Calculations on an O atom (bonded to 1 In, 1 Ga and 1 Zn; 2.38 Å from the defect) at interstitial H (charge -1; as a hydroxyl; nearest metals Zn at 2.3 Å, Zn at 2.5 Å, Ga at 2.6 Å, Zn at 2.6 Å and Ga at 2.7 Å) in amorphous form of InGaZnO<sub>4</sub> with r²SCAN (remark: not checked against measurements; a learned potential made the glass; metals trap two of the electrons, and in HSE06 such forms are almost never as stable as charge +1; without the cell's charged background, about 0.2 eV higher per unit of positive charge; with the core hole its sign may differ) yield an initial-state contribution to the O 1s binding energy shift from the average over O atoms in the defect-free film of -0.53 eV and an initial-state O 1s core-level binding energy shift relative to the same atom in the defect-free structure of -0.34 eV.